Calculated properties

Crystal; Symmetry; System; Theory; Energy of adsorption of OH from the Heyd–Scuseria–Ernzerhof (HSE06) functional [eV]
Cu2O4Sr; I41/a; (001)-oriented surface, slab: large; the study of adsorption in HSE06 (starting from r²SCAN's structures); 1.71
GaMnO3; P-1; (001)-oriented surface, slab: large; the study of adsorption in HSE06 (starting from r²SCAN's structures); 1.52
AlGaO3; P2/c; (10-1)-oriented surface, slab: large; the study of adsorption in HSE06 (starting from r²SCAN's structures); 1.46